Q: What does PET-MAD-S 1.6+D3(BJ) (machine-learned potential) give for ZnCdSn2O6 (space group R3) (+3.6% uniaxial strain along [0001], other dimensions held)?
A: The energy difference ΔE with respect to the unstrained lattice is 9.049 meV per atom and the uniaxial stress (+ tensile, − compressive) is 6.436 GPa.

Task: estimate the GW (G₀W₀@PBEsol) result for zincite (OZn) (-1.2% uniaxial deformation along [0001]).
Answer: computed E_gap 1.92 eV
When unstrained OZn (P63mc) is measured, the band gap is 3.37 eV (300 K).